DFT results

At the DFT-PBEsol level, Hf2CoNiPt2Si4 (Cm, no. 8) shows a mean Ni–neighbor distance (4 nearest neighbors) of 2.353 Å and a mean Pt–neighbor distance (4 nearest neighbors) of 2.342 Å.